Pt5Cu (space group P4/mmm)
functional: r2SCAN
density of states within about 0.2 eV of the Fermi level: 1.482 states/eV per atom

cubic ZrFeRhTl (space group F4̄3m)
functional: WC
density of states within about 0.2 eV of the Fermi level: 0.326 states/eV per atom
mean Fermi velocity: 2.539 10⁵ m/s

tetragonal RuCo₂NiAl₄ (space group P4/mmm)
functional: HSE06
density of states within about 0.2 eV of the Fermi level: 0.218 states/eV per atom
spin polarisation near the Fermi level: 10.37 %
largest spin moment on one atom: 1.262 μB

trigonal Nb₄W₂Ta₃ (space group P3̄m1), in the unit cell of Nb₄W₂Mo₃
functional: vdW-DF-C09
remark: doubtful
density of states within about 0.2 eV of the Fermi level: 0.954 states/eV per atom

beta-NiMn, +1% equibiaxial strain in (001), other strain components zero
functional: r2SCAN
density of states within about 0.2 eV of the Fermi level: 0.507 states/eV per atom
mean Fermi velocity: 4.279 10⁵ m/s
spin polarisation near the Fermi level: -36.63 %
largest spin moment on one atom: 3.910 μB
orbital moment of the most magnetic element: 0.002 μB
energy relative to the unstrained cell: 2.485 meV/atom

hexagonal TiVIr₆ (space group P6̄m2), pressurized to 5 GPa
functional: MS1
density of states within about 0.2 eV of the Fermi level: 0.582 states/eV per atom

tetragonal Fe₆SiGe (space group P4/mmm), NSP calculation
functional: PBEsol
density of states within about 0.2 eV of the Fermi level: 1.707 states/eV per atom
energy relative to the ferromagnetic start: 177.3 meV per Fe atom

tetragonal Eu₂Zn₇Al (space group P4̄m2)
functional: PBEsol
remark: doubtful
density of states within about 0.2 eV of the Fermi level: 1.169 states/eV per atom
spin polarisation near the Fermi level: 55.10 %

orthorhombic Ta₂Zn (space group Fmmm), +2% strain along [010], no Poisson relaxation
functional: LDA
density of states within about 0.2 eV of the Fermi level: 0.824 states/eV per atom
mean Fermi velocity: 4.345 10⁵ m/s

tetragonal SrMnNiAs₂ (space group I4̄m2)
functional: PBEsol
density of states within about 0.2 eV of the Fermi level: 0.592 states/eV per atom
spin polarisation near the Fermi level: 38.50 %
largest spin moment on one atom: 2.878 μB

orthorhombic MnPt₄CoNi₃ (space group Imm2), +3% equibiaxial strain in (001), other strain components zero
functional: r2SCAN
density of states within about 0.2 eV of the Fermi level: 0.766 states/eV per atom
spin polarisation near the Fermi level: -32.94 %
largest spin moment on one atom: 3.999 μB
energy relative to the unstrained cell: 31.02 meV/atom
mean in-plane stress, positive in tension: 11.48 GPa

orthorhombic Ni₃Pt₂Ga (space group Cmmm), in the unit cell of Ni₃Cu₂Ga
functional: HLE17
density of states within about 0.2 eV of the Fermi level: 0.792 states/eV per atom

GeGa2Se4, sheet
functional: LDA (VWN)
density of states within about 0.2 eV of the Fermi level: 0.205 states/eV per atom

tetragonal Fe₃Co₃Pt₂Ni₂ (space group P4mm)
functional: r2SCAN
density of states within about 0.2 eV of the Fermi level: 0.611 states/eV per atom
spin polarisation near the Fermi level: -55.99 %
largest spin moment on one atom: 3.021 μB

tetragonal Nb₅MnAu₄ (space group P4/mmm)
functional: optB86b-vdW
density of states within about 0.2 eV of the Fermi level: 0.957 states/eV per atom

tetragonal NbAu₂Co (space group P4/mmm)
functional: optB86b-vdW+SOC
density of states within about 0.2 eV of the Fermi level: 1.391 states/eV per atom
largest spin moment on one atom: 1.057 μB
largest orbital moment on one atom, in size: 0.006 μB